Calculated properties

At the r²SCAN+rVV10 level, RbK₂GaSb₂ (Ibam, no. 72) shows a mean Bader basin volume (Rb) of 33.6 Å³, a mean Bader basin volume (K) of 26.1 Å³, a mean Bader basin volume (Ga) of 20.3 Å³ and a mean Bader basin volume (Sb) of 59.9 Å³.

At the r²SCAN+rVV10 level, SnSiSe₃ (P3̄1m, no. 162) shows an electrons per atom (filled shells, Sn 5s) of 1.7, a band centre from the Fermi level (filled shells, Sn 5s) of -6.46 eV, an electrons per atom (filled shells, Sn 5p) of 1.9, an electrons per atom (filled shells, Si 3p) of 2.4, an electrons per atom (filled shells, Se 4p) of 4.4 and a band centre from the Fermi level (filled shells, Se 4p) of -3.24 eV.

According to r2SCAN, Co₂FeAl (P4/mmm, no. 123) has an interband ε2 (0.5 eV) of 34, an interband ε2 (0.75 eV) of 28, an interband ε2 (1 eV) of 22, an interband ε2 (1.25 eV) of 21, an interband ε2 (1.5 eV) of 21 and an interband ε2 (2 eV) of 27.

At the r2SCAN level, CaLa₃Co (Pm3̄m, no. 221) shows a net moment of 0.00 μB per atom.